First-principles data

- AgCu2PS4(110) [Pmn21]/ScVO4(110) [I41/amd]: r2SCAN+rVV10 work of separation 0.35 J/m², shortest distance across 2.11 Å, interface dipole -0.04 eV
- MnS(100) [Fm-3m]/AlP(110) [F-43m]: r2SCAN+rVV10 work of separation 0.54 J/m², shortest distance across 2.34 Å, interface dipole -0.97 eV
- VH2(111) [Fm-3m]/PtSe2(0001) [P-3m1]: r2SCAN+rVV10 work of separation 0.36 J/m², shortest distance across 2.36 Å, contact potential -0.38 eV
- ScPt(110) [Pm-3m]/MoGe2(001) [Pnma]: r2SCAN+rVV10 work of separation 2.81 J/m², shortest distance across 2.45 Å, contact potential -0.48 eV